[r²SCAN+U] trigonal CrHfSbO6 (P-31c, trigonal): formation energy = -2.6 eV/atom
[HSEsol] orthorhombic ZrSnO4 (Cmmm, orthorhombic): formation energy = -2.7 eV/atom
[HSE06] tetragonal Zn2BeSe2Br2 (P-421m, tetragonal): formation energy = -1.0 eV/atom
[r²SCAN+rVV10] NdTeSe (P4/nmm): formation energy = -1.7 eV/atom
[r2SCAN] UNbO5 (P21/c): formation energy = -3.2 eV/atom
[r2SCAN] monoclinic Tc9Ni (P21/m, monoclinic): formation energy = 0.0 eV/atom
[r2SCAN] cubic Ta3SiN4 (Pm-3m, cubic): formation energy = -0.5 eV/atom
[r2SCAN] orthorhombic CsAgSiTe3 (P2221, orthorhombic): formation energy = -0.5 eV/atom